Calculated properties

formula	space group	case	theory	remark	result
Si4 Ti1 W1	Amm2	-3.6% uniaxial strain along [001]	r²SCAN	-	lattice constant a 3.896 Å; lattice constant b 3.389 Å; lattice constant c 12.43 Å; density 6.962 g/cm³; mean distance to the nearest neighbour 2.549 Å; shortest distance from Ti to its first shell of neighbours 2.612 Å
Mn1 O4 Sn1	Cmmm	-	PET-OMat-S (machine-learned potential)	-	volume 11.2 Å³/atom
Bi1 O6 Rb1 Zr2	P4/mmm	-	MACE-MPA-0+D3(BJ) (machine-learned potential)	-	energy of formation -2.68 eV/atom
MoO3-II	-	+1.6% uniaxial strain along [010]	r²SCAN+rVV10	-	lowest optical phonon at the zone centre (negative if imaginary) 101.3 cm⁻¹
Ba1 O2 Zr1	R3m	-3% uniaxial strain along [0001], other dimensions held	GGA-PBE	doubtful	density of states within about 0.2 eV of the Fermi level 0.310 states/eV per atom
C1 N1 Nb1 Zr1	P4mm	+1.5% uniaxial strain along [001]	PW91	-	density of states within about 0.4 eV of the Fermi level 0.391 states/eV per atom
Cu2SnS3	Cc	-2% biaxial strain in the (001) plane	PW91	-	energy relative to the unstrained cell 6.559 meV/atom; mean in-plane stress, positive in tension -2.540 GPa
h-BN	P6_3/mmc	+1.2% uniaxial strain along [1-100]	DFT-LDA	-	energy relative to the unstrained cell 3.263 meV/atom; uniaxial stress, positive in tension 10.23 GPa